InGaAl2AsP2Sb (space group Pm, No. 6), applied [001]–[010] shear of +1.5% / DFT (PBEsol) (remark: doubtful: the gap is so narrow that the bands may be inverted) / directionally averaged hole effective mass (harmonic mean) 0.159 m₀
ordered In0.75Al0.25P (space group P-4m2, No. 115) / GFN1-xTB (tight binding) / bulk modulus K 70 GPa
Fe2Co2PtNi (space group P4mm, No. 99), -1.2% isotropic strain within the (001) plane / DFT (PBE) / density of states within about 0.2 eV of the Fermi energy 0.769 states/eV per atom / spin polarization ratio near the Fermi energy -58.35 % / highest spin magnetic moment among all atomic sites 2.811 μ_B / energy relative to the unstrained structure 2.015 meV atom⁻¹ / average in-plane stress (tensile positive) -1.802 GPa
Sr2CuSbO6 (space group Fm-3m, No. 225), under uniaxial strain of +2% in the [001] direction / MACE-MPA-0 (machine-learned potential) / energy relative to the unstrained structure 1.407 meV atom⁻¹ / tension-positive uniaxial stress 1.557 GPa
face-centered cubic Au / DFT (PBEsol) / density of states within about 0.2 eV of the Fermi energy 0.283 states/eV per atom / average band velocity magnitude at E_F 13.36 10⁵ m/s / isotropic shear modulus μ (Hill approximation) 24.13 GPa / Hill Young's modulus E_H 69.25 GPa / elastic modulus C11 195.1 GPa / elastic modulus C12 168.3 GPa [measured: shear modulus 28 GPa (fcc, polycrystal), Young's modulus 78.5 GPa (fcc, hard-drawn metal), C11 186 GPa (fcc, single crystal, 298 K), C12 163.8 GPa (fcc, single crystal, 298 K)]
CdZnSnGeO6 (space group R3, No. 146) / DFT (PBEsol) / cell parameter a 5.260 Å / unit-cell parameter c 14.33 Å / crystallographic density D_x 6.748 g/cm^3 / average nearest-neighbor distance 1.976 Å / minimum distance from O to its nearest neighbors 1.917 Å / maximum distance from O to its first-shell neighbors 2.281 Å
NiPd (space group P4mm, No. 99) / MEAM (force field) / atomic volume 13 A^3/atom
In3GaTe2Se2 (space group C2, No. 5), -2.4% strain along the [001] axis, no transverse cell relaxation / DFT (r2SCAN) / average nearest-neighbor distance 2.703 Å / minimum distance from In to its nearest neighbors 2.604 Å / maximum distance from In to its first-shell neighbors 4.560 Å